Calculated properties

## Be2Cd3Se4Te (space group R3m)
HISS results
calculated band gap Eg: 1.3 eV

## Na4TeO5 (space group I4), +0.5% biaxial strain in the (110) plane
DFT (r2SCAN) results
electron effective mass m*: 0.51 m_0

## B1 CaO, -1.2% equibiaxial strain in (110)
DFT (r2SCAN) results
remark: doubtful
electron effective mass m*: 0.56 m_0
expt.: unstrained CaO (phase not stated): electron mass = 0.68 m_e (700 to 800 K, polaron, Hall mobility)

## Al2Co2Ge (space group P-3m1)
r2SCAN-L results
volume per atom: 13 Å3/atom

## anhydrous phase B (Mg14Si5O24), +2% equibiaxial strain in (001), other strain components zero
rigid-ion Morse (force field) results
elastic strain energy: 8.535 meV per atom
average of the two in-plane principal stresses (tension taken as positive): 6.440 GPa

## Ba3P2O2S6 (space group P-3m1)
DFT (PBEsol) results
remark: doubtful
direction-averaged hole mass mh (harmonic mean): 0.701 m_0

## SnSiO3 (space group R3m)
BLYP+D3(BJ) results
remark: doubtful
electron effective mass m*: 0.31 m_0

## C9H9ClO3 (space group P21), at 1 GPa
rVV10 results
remark: doubtful: two programs disagree under rVV10
electron effective mass m*: 6.09 m_0

## La6GeSb2 (space group Amm2)
LDA (VWN) results
mean density of states in a window of roughly ±0.2 eV centred on EF: 1.158 states/eV per atom

## Cd5ZnBe2S8 (space group C2)
MACE-MPA-0 (machine-learned potential) results
remark: without LO-TO splitting
ω_max(Γ): 474 cm⁻¹

## Co2Pt2GeSi3 (space group Pm), sheared by +1.8% between the [001] and [010] axes
r2SCAN+rVV10 results
calculated band gap Eg: 0.0 eV

## C6HBr2N3O6 (space group C2)
DFT (LDA) results
calculated Eg^dir: 2.484 eV

## C18H12F4 (space group P-1), -1% strain applied along the [010] axis
rVV10 results
remark: doubtful
direction-averaged hole mass mh (harmonic mean): 0.598 m_0

## Rb4PtAs2 (space group R-3m), at 4.5 GPa
vdW-DF3-opt2 results
mean density of states in a window of roughly ±0.2 eV centred on EF: 0.840 states/eV per atom

## Pd2NiIn (space group P4/mmm), on the lattice of Pd2AuIn
r2SCAN+rVV10 results
mean density of states in a window of roughly ±0.2 eV centred on EF: 0.761 states/eV per atom
avg. Fermi velocity vF: 3.018 10⁵ m/s
spin polarization near EF: -72.12 %
largest on-site spin moment: 0.732 μB

## Cu4Zn5 (space group I4/mmm), -1% biaxial strain in the (001) plane
PET-MAD-S 1.6 (machine-learned potential) results
remark: doubtful: it relaxed to a cell whose proportions differ from the given one's by over 8%
elastic strain energy: 0.698 meV per atom
average of the two in-plane principal stresses (tension taken as positive): -0.927 GPa

## CO2 (space group Pbcn), at 3 GPa
rVV10 results
electron effective mass m*: 0.75 m_0

## ScKSSe (space group R3m)
hybrid DFT (HSE06) results
volume per atom: 25 Å3/atom

## C54 TiSi2 (space group Fddd)
DFT (r2SCAN) results
first-shell Ti bond distance (max.): 2.780 Å

## SnMnLi2Se4 (space group I-4), +3% equibiaxial strain in (110)
DFT (PBEsol) results
net magnetic moment μ: 0.0 μ_B/atom

## CdAgCsTe2 (space group I-4m2)
RS-DDH results
strong-absorption onset (α = 10 μm⁻¹): 3.150 eV
optical reflectivity at a wavelength of 589 nm: 22.54 %
n(589 nm): 2.801
imaginary refractive index (589 nm): 0.133
n(193 nm): 1.684
imaginary refractive index (193 nm): 2.177

## Pt12Rh2Ir (space group I4/m), at p = 10 GPa
DFT (PBEsol) results
optical reflectivity at a wavelength of 589 nm: 78.45 %
n(589 nm): 2.092
imaginary refractive index (589 nm): 5.411
n(193 nm): 1.105
imaginary refractive index (193 nm): 1.427

## VNbO5 (space group Cc), uniaxial ε_[010] = +3%, ε⊥ = 0
DFT (PBEsol) results
remark: doubtful
electron effective mass m*: 1.67 m_0

## W2Ca2N5 (space group C2/m), at the lattice parameters of Sr2W2N5
vdW-DF-cx results
mean density of states in a window of roughly ±0.2 eV centred on EF: 0.205 states/eV per atom

## Al3Mn2Ru (space group P4/mmm)
SevenNet-l3i5 (machine-learned potential) results
formation enthalpy: -0.4 eV per atom

## AuV (space group P4/mmm), +3% strain applied along the [001] axis
AM05 results
mean density of states in a window of roughly ±0.2 eV centred on EF: 1.207 states/eV per atom
avg. Fermi velocity vF: 3.488 10⁵ m/s

## Ir3MoTi4 (space group I4/mmm), at the lattice parameters of Hf4MoIr3
DFT (PBEsol) results
mean density of states in a window of roughly ±0.2 eV centred on EF: 0.599 states/eV per atom
Voigt–Reuss–Hill shear modulus: 51.84 GPa
VRH Young's modulus: 134.6 GPa
C11: 188.2 GPa
C12: 80.07 GPa
C13: 56.31 GPa

## Al6RhAgW4 (space group P-3m1)
DFT (LDA) results
mean density of states in a window of roughly ±0.4 eV centred on EF: 0.374 states/eV per atom

## C4H6 (space group C2/m)
DFT (r2SCAN) results
calculated Eg^dir: 5.372 eV

## C2HgN2Se2 (space group C2/m), at p = 1 GPa
rev-vdW-DF2 results
calculated band gap Eg: 1.6 eV

## PtMo2Se2Te4 (space group P-6m2)
rev-vdW-DF2 results
mean density of states in a window of roughly ±0.2 eV centred on EF: 0.405 states/eV per atom

## LiSbF6 (space group Fm-3m)
DFT (PBEsol) results
νH: 0.284
longitudinal sound velocity vl (polycrystalline): 4.037 km s⁻¹
polycrystalline shear wave velocity: 2.218 km s⁻¹
Debye temperature ΘD from the average sound velocity: 297.7 K